DFT results

DFT-PBEsol run on calcium ruthenium aluminum boride CaRu2Al2B (P4/mmm) finished: net moment = 0.00 μB/atom
HSE06+D3 run on Al2Ag2Te3Se (C2) finished: net moment = 0.00 μB/atom
DFT-r2SCAN run on Zr2Sb2H (P-4m2) finished: net moment = 0.00 μB/atom
r2SCAN+U run on potassium molybdenum fluoride K2MoF5 (P212121) finished: net moment = 0.00 μB/atom